DFT results

r2SCAN+rVV10 run on rhombohedral In3Mg2 [R-3m, #166] finished: computed Eg = 0.00 eV
HISS run on 6R-tantalum diselenide, silicon dopant on a selenium site (Si_Se) (site 3 of 4), site fraction 1/16 finished: DOS near EF (about ±0.4 eV) = 0.374 states/eV per atom
PET-OMat-S (machine-learned potential) run on cubic Ti3Se [Pm-3n, #223] finished: arithmetic mean of the Voigt and Reuss shear moduli = 30.45 GPa, Hill-averaged Young's modulus = 82.91 GPa, elastic stiffness constant C11 = 153.0 GPa, elastic stiffness constant C12 = 73.24 GPa, elastic stiffness constant C44 = 25.38 GPa, Poisson's ratio (Voigt–Reuss–Hill average) = 0.362
DFT (r2SCAN) run on V3Ag2 [I4/mmm], (110) surface, 8.5 Å film finished: work function φ = 4.37 eV
DFT (r2SCAN) run on orthorhombic AgSrBa2 [Pnma, #62], (100) slab, 4.2 Å slab finished: average nearest-neighbor distance ⟨dNN⟩ = 3.419 angstrom, z_max − z_min of the slab's atomic positions = 3.936 angstrom, separation of the closest pair of atoms = 3.365 angstrom
DFT (PBEsol) run on Cr2GaC MAX phase [P63/mmc], Fe substituting for Ga, 1 in 8 finished: lattice parameter along the a axis = 2.816 angstrom, unit-cell parameter c = 12.44 angstrom, mean distance between the dopant and its 12 nearest neighbours = 2.712 angstrom, change in average atomic volume = -0.572 %
HISS run on monoclinic SnPbSSe [Cm, #8] finished: computed lowest direct band-gap energy E_dir = 1.473 eV
DFT (PBEsol) run on cubic VKCl6 [F-43m, #216], (110) slab, 17.0 Å slab finished: computed lowest direct band-gap energy E_dir = 0.808 eV
hybrid DFT (HSE06) run on rhombohedral magnesium orthovanadate [R-3m, #166], (0001) slab, 4.6 Å slab finished: conduction band minimum below the vacuum level = 2.86 eV
hybrid DFT (HSE06) run on MgGaSnN3 [Cc], neutral Mg-on-Sn antisite, 36-atom cell finished: computed maximum gap around the Fermi energy = 1.199 eV, computed electronic gap between occupied and empty levels = 0.935 eV, net magnetic moment of the simulation cell (spin only) = 2 Bohr magnetons, max. atomic spin moment ms = 0.653 Bohr magnetons
DFT (r2SCAN) run on triclinic ordered Cs1.5K0.5H2SSe [P1, #1] finished: volume = 31.0 Å3/atom
DFT (PBEsol) run on Cs2NaUCl6 [Fm-3m], Br substituting for Cl, 1 in 18 finished: lattice parameter along the a axis = 10.88 angstrom, mean distance between the dopant and its 2 nearest neighbours = 2.818 angstrom, change in average atomic volume = 0.919 %